Simulation summary

At the transition-state theory on r2SCAN+rVV10 level, phenylphosphonic acid adsorbed on methylated a-SiO₂ (SiOCH model) with 2.8 Si-CH₃ and 1.4 OH per nm² (cell footprint 1.45 nm²) (remark: not checked against measurements; one patch of a glass that a learned potential made; the slab may have a lower form) shows an Arrhenius Ea for molecular desorption at 250 °C of 1.34 eV, a log10(A_des / s⁻¹) for molecular desorption at 250 °C of 19.3, a log10 of the rate coefficient for molecular desorption in s⁻¹ at 150 °C of 3.3, a log10 of the rate coefficient for molecular desorption in s⁻¹ at 250 °C of 6.3, a log10 of the rate coefficient for molecular desorption in s⁻¹ at 350 °C of 8.4 and a log10 of the rate coefficient for molecular desorption in s⁻¹ at 450 °C of 9.9.
At the transition-state theory on HSE06-D3(BJ)//r2SCAN+rVV10 level, MoO2Cl2 adsorbed on a full inhibitor layer of HCOOH (bound by HCOOH + NH2* → CHO2* + NH3; 4.3 per nm²) on non-crystalline Si₃N₄ with 4.3 surface NH₂ and 4.3 surface NH per square nanometer (cell footprint 1.16 nm²) (remark: not checked against measurements; one patch of a glass that a learned potential made; the slab has a lower form; with estimated vibrations) shows an Arrhenius Ea for molecular desorption at 400 °C of 0.94 eV, a log10 of the rate coefficient for molecular desorption in s⁻¹ at 250 °C of 8.2, a log10 of the rate coefficient for molecular desorption in s⁻¹ at 400 °C of 10.2 and a log10 of the rate coefficient for molecular desorption in s⁻¹ at 550 °C of 11.5.
At the transition-state theory on r2SCAN+rVV10 level, tetrakis(dimethylamido)hafnium adsorbed on a full inhibitor layer of trimethylamine (bound by NMe3 → C3H8N* + ½ H2; 3.4 per nm²) on clean W(110) (cell footprint 1.48 nm²) (remark: not checked against measurements; with estimated vibrations) shows an Arrhenius Ea for molecular desorption at 250 °C of 0.64 eV, a log10(A_des / s⁻¹) for molecular desorption at 250 °C of 19.1, a log10 of the rate coefficient for molecular desorption in s⁻¹ at 150 °C of 11.4 and a log10 of the rate coefficient for molecular desorption in s⁻¹ at 250 °C of 12.9.
At the transition-state theory on HSE06-D3(BJ)//r2SCAN+rVV10 level, MoO2Cl2 adsorbed on a full inhibitor layer of pyridine (bound by pyridine → pyridine*; 0.9 per nm²) on amorphous Al2O3 with 7.2 OH per nm² (1.11 nm² cell) (remark: not checked against measurements; one patch of a glass that a learned potential made; the slab has a lower form; with estimated vibrations) shows an Arrhenius Ea for molecular desorption at 400 °C of 1.76 eV, a log10 of the rate coefficient for molecular desorption in s⁻¹ at 250 °C of 0.3, a log10 of the rate coefficient for molecular desorption in s⁻¹ at 400 °C of 4.1 and a log10 of the rate coefficient for molecular desorption in s⁻¹ at 550 °C of 6.5.
According to transition-state theory on optB88-vdW//r2SCAN+rVV10, tricarbonyl(1,3-cyclohexadiene)ruthenium adsorbed on a full inhibitor layer of bis(dimethylamino)dimethylsilane (bound by SiMe2(NMe2)2 → SiC4H12N* + C2H6N*; 1.1 per nm²) on bare (100) face of TiN (cell footprint 1.78 nm²) (remark: not checked against measurements; with estimated vibrations) has an Arrhenius Ea for molecular desorption at 250 °C of 0.84 eV, a log10 of the rate coefficient for molecular desorption in s⁻¹ at 150 °C of 9.8, a log10 of the rate coefficient for molecular desorption in s⁻¹ at 250 °C of 11.7 and a log10 of the rate coefficient for molecular desorption in s⁻¹ at 350 °C of 13.0.
At the transition-state theory on optB88-vdW//r2SCAN+rVV10 level, tricarbonyl(1,3-cyclohexadiene)ruthenium adsorbed on clean Mo(110) (cell footprint 1.12 nm²) (remark: not checked against measurements) shows an Arrhenius Ea for molecular desorption at 250 °C of 4.87 eV, a log10 of the rate coefficient for molecular desorption in s⁻¹ at 150 °C of -36.6, a log10 of the rate coefficient for molecular desorption in s⁻¹ at 250 °C of -25.5, a log10 of the rate coefficient for molecular desorption in s⁻¹ at 350 °C of -18.0 and a log10 of the rate coefficient for molecular desorption in s⁻¹ at 450 °C of -12.6.
At the transition-state theory on r2SCAN+rVV10 level, TiBr4 adsorbed on clean Ru(0001) (cell footprint 1.01 nm²) (remark: the adsorbed molecule has a nearly broken bond) shows an Arrhenius Ea for molecular desorption at 250 °C of 4.35 eV, a log10(A_des / s⁻¹) for molecular desorption at 250 °C of 17.2, a log10 of the rate coefficient for molecular desorption in s⁻¹ at 150 °C of -34.6, a log10 of the rate coefficient for molecular desorption in s⁻¹ at 250 °C of -24.7, a log10 of the rate coefficient for molecular desorption in s⁻¹ at 350 °C of -18.0 and a log10 of the rate coefficient for molecular desorption in s⁻¹ at 450 °C of -13.2.
At the transition-state theory on ωB97M-V//r2SCAN+rVV10 level, tetrakis(dimethylamido)hafnium adsorbed on a full inhibitor layer of butanethiol (bound by BuSH + OH* → C4H9S* + H2O; 3.3 per nm²) on amorphous HfO2 with 6.7 OH per nm² (1.19 nm² cell) (remark: not checked against measurements; one patch of a glass that a learned potential made; with estimated vibrations) shows an Arrhenius Ea for molecular desorption at 250 °C of 0.85 eV, a log10 of the rate coefficient for molecular desorption in s⁻¹ at 150 °C of 8.9, a log10 of the rate coefficient for molecular desorption in s⁻¹ at 250 °C of 10.9 and a log10 of the rate coefficient for molecular desorption in s⁻¹ at 350 °C of 12.2.
According to transition-state theory on HSE06-D3(BJ)//r2SCAN+rVV10, MoF6 adsorbed on non-crystalline TiO₂ with 4.1 surface OH groups per square nanometer (cell footprint 1.46 nm²) (remark: not checked against measurements; one patch of a glass that a learned potential made) has an Arrhenius Ea for molecular desorption at 250 °C of 0.74 eV, a log10 of the rate coefficient for molecular desorption in s⁻¹ at 150 °C of 9.4, a log10 of the rate coefficient for molecular desorption in s⁻¹ at 250 °C of 11.1, a log10 of the rate coefficient for molecular desorption in s⁻¹ at 350 °C of 12.2 and a log10 of the rate coefficient for molecular desorption in s⁻¹ at 450 °C of 13.0.
At the transition-state theory on r2SCAN+rVV10 level, MoCl5 adsorbed on a full inhibitor layer of butylphosphonic acid (bound by BuPO3H2 → PC4H10O3* + ½ H2; 5.4 per nm²), less one molecule per cell, on clean Cu(111) (cell footprint 1.48 nm²) (remark: not checked against measurements; each molecule is taken to wait as the bound ion; the adsorbed precursor is ionized, so this holds only at about one per cell; the reference layer relaxed to a lower form; with estimated vibrations) shows an Arrhenius Ea for molecular desorption at 400 °C of 1.28 eV, a log10(A_des / s⁻¹) for molecular desorption at 400 °C of 16.8, a log10 of the rate coefficient for molecular desorption in s⁻¹ at 250 °C of 4.5, a log10 of the rate coefficient for molecular desorption in s⁻¹ at 400 °C of 7.2 and a log10 of the rate coefficient for molecular desorption in s⁻¹ at 550 °C of 9.0.